First-principles data

[DFT-r2SCAN] wurtzite H4NF, -0.5% biaxial strain in the (0001) plane: effective mass of electrons = 0.63 m₀
[PBE+D3] PbSnO2 in P4mm, +1% uniaxial strain along [001]: effective mass of electrons = 0.29 m₀
[DFT-r2SCAN] Cd4ZnTe5 in Imm2: effective mass of electrons = 0.09 m₀
[DFT-PBEsol] CdVAsO6 in P-1, No. 2 (remark: doubtful): effective mass of electrons = 2.74 m₀
[mBJ] SnSi4C5 in Imm2, -0.5% biaxial strain in the (001) plane: effective mass of electrons = 0.33 m₀
[DFT (LDA)] ZrSi5N8 in I-4, -0.75% biaxial strain in the (001) plane (remark: doubtful): effective mass of electrons = 1.02 m₀
[rev-vdW-DF2] WSSe in P3m1, No. 156 (remark: doubtful): effective mass of electrons = 0.59 m₀
[PBE+D2] ScGe2SbTe5 in P3m1, +1% uniaxial strain along [11-20], other dimensions held: effective mass of electrons = 0.26 m₀
[DFT-r2SCAN] LaLuSi2O7 in C2, No. 5, +2.25% shear strain between [100] and [010]: effective mass of electrons = 0.56 m₀
[DFT-r2SCAN] Li8HfO6 in R-3 (remark: doubtful): effective mass of electrons = 1.54 m₀
[DFT-PBEsol] La2GaAlO6 in P4/mbm, No. 127: effective mass of electrons = 0.59 m₀
[DFT-PBEsol] SrAl2TiO6 in P4/mmm, No. 123, on the lattice of SrAl2ZrO6: effective mass of electrons = 0.90 m₀
[MS2] MgCdGa2Al2O8 in Imm2, No. 44, -1% uniaxial strain along [100]: effective mass of electrons = 0.29 m₀
[DFT-PBEsol] ordered AlP0.75As0.25 in P-4m2, No. 115: effective mass of electrons = 0.31 m₀
[DFT-PBEsol] Be2ZnF6 in C222, No. 21, +0.8% biaxial strain in the (001) plane: effective mass of electrons = 0.79 m₀
[DFT-r2SCAN] CdScS2Cl in P2/m, No. 10: effective mass of electrons = 0.70 m₀
[mBJ] ordered InSe0.5S0.5 in Pmn21, No. 31: effective mass of electrons = 0.38 m₀
[PBE+U] PbSc2TiO6 in R32, No. 155: effective mass of electrons = 1.82 m₀
[DFT-PBE] ordered Ge0.5Si2.5N4 in Pm, No. 6, -4.5% biaxial strain in the (001) plane: effective mass of electrons = 0.79 m₀
[DFT-PBE] BeMg2S2Se in P3m1, No. 156: effective mass of electrons = 0.26 m₀
[PBE+D3(BJ)] TiSn3S2Se6 in P3m1 (remark: doubtful: the gap is so narrow that the bands may be inverted): effective mass of electrons = 0.75 m₀
[DFT-r2SCAN] CsKMgS2 in P-4m2, No. 115: effective mass of electrons = 0.44 m₀
[r2SCAN+D3(BJ)] InTaS2Se2 in Pm, No. 6 (remark: doubtful): effective mass of electrons = 0.71 m₀
[DFT-PBEsol] tetragonal GeO2: effective mass of electrons = 0.21 m₀